Formula, Space group, Method, Result
Sc6O, No. 162, r2SCAN, heat of formation -0.92 eV/atom
SnF4, No. 15, LDA, computed lowest direct bandgap 2.289 eV
InB2N2P, No. 156, LDA, average DOS within approximately ±0.4 eV of the Fermi level 0.049 states/eV per atom
TiPo, No. 194, r2SCAN, heat of formation -0.05 eV/atom